{"formula": "NiIn2F8", "sg": "P2_1/c", "xc": "PBE+U", "ΔEf [eV atom⁻¹]": -2.60}